DFT results

InGaZnO4 (space group P2/m), Ta-for-Ga substitution (Ta_Ga), Ga and Zn ordered in rows, charge +2, atom: Zn with 4 O at 1.92 to 2.07 Å, 3.3 Å from the defect by PBEsol ΔSCF on r2SCAN geometries (remark: such values missed their lab check, which had only other elements) -> Zn 2p core-electron binding energy shift (ΔCEBE) relative to the pristine lattice 0.88 eV
indium zinc oxide (amorphous, 1 In per 3 Zn), Zn atom (neighbours O at 1.82, 1.84 and 1.96 Å; nearest metal Zn at 2.68 Å; 2.73 Å from the defect) at an O vacancy (charge +2; the missing O was bonded to 1 In and 3 Zn; nearest metals In at 2.1 Å, Zn at 2.3 Å, Zn at 2.7 Å, Zn at 3.1 Å and Zn at 3.2 Å) by r2SCAN ΔSCF (remark: not checked against measurements; a learned potential made the glass; without the cell's charged background, about 0.2 eV higher per unit of positive charge) -> EB(Zn 2p) − ⟨EB(Zn 2p, defect-free film)⟩ 0.61 eV
a-In–Ga–Zn–O with cation ratio In:Ga:Zn = 5:1:3, Zn atom (neighbours O at 1.92, 1.99, 2.07 and 2.21 Å; H at 1.68 Å; nearest metal Zn at 2.77 Å; 1.68 Å from the defect) at interstitial H (charge -1; as H on metal; nearest metals Zn at 1.7 Å, In at 1.7 Å, Zn at 2.5 Å, In at 3.1 Å and In at 3.3 Å) by LAK ΔSCF on r2SCAN geometries (remark: not checked against measurements; a learned potential made the glass; usually not the lowest form at this charge; without the cell's charged background, about 0.2 eV higher per unit of positive charge) -> EB(Zn 2p) − ⟨EB(Zn 2p, defect-free film)⟩ -0.33 eV
wurtzite ZnO (space group P6_3mc), O self-interstitial (O_i), charge 0, atom: Zn with 4 O at 1.93 to 1.97 Å, 1.9 Å from the defect by PBEsol ΔSCF on r2SCAN geometries (remark: such values missed their lab check, which had only other elements) -> Zn 2p core-electron binding energy shift (ΔCEBE) relative to the pristine lattice 0.04 eV
a-In–Ga–Zn–O with cation ratio In:Ga:Zn = 1:1:2, Zn atom (neighbours O at 1.95, 1.98 and 2.07 Å; H at 1.58 Å; nearest metal Zn at 2.81 Å; 1.58 Å from the defect) at an O vacancy holding one H (charge -1; as H on metal; the missing O was bonded to 1 In and 2 Zn; nearest metals Zn at 1.6 Å, Zn at 1.9 Å, In at 2.0 Å, Zn at 3.0 Å and Zn at 3.1 Å) by HSE06 ΔSCF on r2SCAN geometries (remark: not checked against measurements; a learned potential made the glass; it may ionize in a larger cell; metals trap two of the electrons, and in HSE06 such forms are almost never as stable as charge +1; without the cell's charged background, about 0.2 eV higher per unit of positive charge) -> EB(Zn 2p) − ⟨EB(Zn 2p, defect-free film)⟩ -0.06 eV
a-In–Ga–Zn–O with cation ratio In:Ga:Zn = 1:2:1, Zn atom (neighbours O at 1.94, 1.97, 2.15 and 2.43 Å; H at 1.66 Å; nearest metal Zn at 2.97 Å; 1.66 Å from the defect) at an O vacancy holding one H (charge -1; as H on metal; the missing O was bonded to 1 In, 1 Ga and 1 Zn; nearest metals In at 2.0 Å, Zn at 2.1 Å, Ga at 2.6 Å, Ga at 3.2 Å and Zn at 3.5 Å) by LAK ΔSCF on r2SCAN geometries (remark: not checked against measurements; a learned potential made the glass; metals trap two of the electrons, and in HSE06 such forms are almost never as stable as charge +1; includes a lasting rearrangement of the glass; without the cell's charged background, about 0.2 eV higher per unit of positive charge) -> EB(Zn 2p) − ⟨EB(Zn 2p, defect-free film)⟩ 0.21 eV
a-In–Ga–Zn–O with cation ratio In:Ga:Zn = 2:1:1, Zn atom (neighbours O at 1.91, 2.02, 2.02 and 2.08 Å; nearest metal In at 3.10 Å; 2.41 Å from the defect) at interstitial H (charge +1; as a hydroxyl; nearest metals Zn at 2.4 Å, In at 2.6 Å, Zn at 2.6 Å, Ga at 2.7 Å and In at 2.8 Å) by LAK ΔSCF on r2SCAN geometries (remark: not checked against measurements; a learned potential made the glass; includes a lasting rearrangement of the glass; without the cell's charged background, about 0.2 eV higher per unit of positive charge) -> EB(Zn 2p) − ⟨EB(Zn 2p, defect-free film)⟩ 0.30 eV
a-In–Ga–Zn–O with cation ratio In:Ga:Zn = 1:3:6, Zn atom (neighbours O at 1.98, 2.00 and 2.05 Å; H at 1.62 Å; nearest metal Zn at 3.00 Å; 1.62 Å from the defect) at an O vacancy holding one H (charge -1; as H on metal; the missing O was bonded to 1 Ga and 2 Zn; nearest metals Ga at 1.5 Å, Zn at 1.7 Å, Zn at 1.8 Å, Zn at 2.7 Å and Ga at 3.3 Å) by r2SCAN ΔSCF (remark: not checked against measurements; a learned potential made the glass; metals trap two of the electrons, and in HSE06 such forms are almost never as stable as charge +1; without the cell's charged background, about 0.2 eV higher per unit of positive charge) -> EB(Zn 2p) − ⟨EB(Zn 2p, defect-free film)⟩ -0.04 eV
amorphous In-Ga-Zn oxide (In:Ga:Zn = 1:1:4), Zn atom (neighbours O at 1.97, 1.97, 2.03 and 2.06 Å; nearest metal In at 3.07 Å), defect-free, quenched sample 2 by HSE06 ΔSCF on r2SCAN geometries (remark: not checked against measurements; a learned potential made the glass) -> EB(Zn 2p) − ⟨EB(Zn 2p, defect-free film)⟩ 0.20 eV
indium zinc oxide (amorphous, 1 In per 2 Zn), Zn atom (neighbours O at 1.94, 1.95 and 1.96 Å; H at 1.78 Å; nearest metal Zn at 3.12 Å; 1.78 Å from the defect) at an O vacancy holding two H (charge 0; as two H on metals; the missing O was bonded to 4 In; nearest metals In at 2.3 Å, In at 2.6 Å, In at 2.6 Å, In at 2.8 Å and Zn at 3.0 Å) by r2SCAN ΔSCF (remark: not checked against measurements; a learned potential made the glass) -> EB(Zn 2p) − ⟨EB(Zn 2p, defect-free film)⟩ 0.11 eV
amorphous InGa3Zn2O8 with an amorphous HfO2 overlayer, Zn atom (bonded to 2 O at 1.91 to 1.98 Å and 1 In at 2.76 Å; 1.6 Å from the defect's centre; 3.3 Å into the amorphous InGa3Zn2O8 from the interface) at an O vacancy (charge 0; 2.5 Å into the amorphous InGa3Zn2O8 from the interface) in a stack by PBEsol ΔSCF on HSE06 geometries (remark: atoms' shifts narrowly missed their lab check; one small model of the interface) -> Zn 2p core-electron binding energy shift (ΔCEBE), zeroed at the interior average of the amorphous InGa3Zn2O8 film without the defect 0.22 eV, Zn 2p initial-state shift with respect to the average binding energy in the interior of the amorphous InGa3Zn2O8 without the defect 0.95 eV, screening contribution to the Zn 2p binding-energy shift with respect to the average inside the a-InGa3Zn2O8 without the defect -0.73 eV
a-In–Ga–Zn–O with cation ratio In:Ga:Zn = 2:2:1, Zn atom (neighbours O at 1.95, 1.97, 1.97 and 2.02 Å; nearest metal Ga at 2.94 Å), undefected host, quenched structure no. 7 by HSE06 ΔSCF on r2SCAN geometries (remark: not checked against measurements; a learned potential made the glass) -> EB(Zn 2p) − ⟨EB(Zn 2p, defect-free film)⟩ -0.06 eV
a-In–Ga–Zn–O with cation ratio In:Ga:Zn = 5:1:6, Zn atom (neighbours O at 1.87, 1.89 and 1.99 Å; nearest metal Zn at 2.66 Å; 2.62 Å from the defect) at an O vacancy (charge +2; the missing O was bonded to 2 In and 2 Zn; nearest metals In at 2.5 Å, Zn at 2.6 Å, Zn at 2.6 Å, Zn at 2.6 Å and In at 2.7 Å) by LAK ΔSCF on r2SCAN geometries (remark: not checked against measurements; a learned potential made the glass; without the cell's charged background, about 0.2 eV higher per unit of positive charge) -> EB(Zn 2p) − ⟨EB(Zn 2p, defect-free film)⟩ 0.91 eV
amorphous In-Ga-Zn oxide (In:Ga:Zn = 4:2:3), Zn atom (neighbours O at 1.98, 2.00 and 2.12 Å; H at 1.62 Å; nearest metal In at 3.02 Å; 1.62 Å from the defect) at an O vacancy holding one H (charge +1; as H on metal; the missing O was bonded to 3 In and 1 Zn; nearest metals In at 1.9 Å, Zn at 2.0 Å, In at 2.5 Å, In at 3.1 Å and Zn at 3.5 Å) by LAK ΔSCF on r2SCAN geometries (remark: not checked against measurements; a learned potential made the glass; without the cell's charged background, about 0.2 eV higher per unit of positive charge) -> EB(Zn 2p) − ⟨EB(Zn 2p, defect-free film)⟩ 0.51 eV
indium zinc oxide (amorphous, 1 In per 1 Zn), Zn atom (neighbours O at 1.91, 1.96, 1.97 and 2.04 Å; nearest metal In at 2.91 Å; 3.96 Å from the defect) at interstitial H (charge +1; as a hydroxyl; nearest metals In at 2.3 Å, Zn at 2.5 Å, In at 2.6 Å, In at 2.6 Å and In at 2.9 Å) by r2SCAN ΔSCF (remark: not checked against measurements; a learned potential made the glass; without the cell's charged background, about 0.2 eV higher per unit of positive charge) -> EB(Zn 2p) − ⟨EB(Zn 2p, defect-free film)⟩ 0.08 eV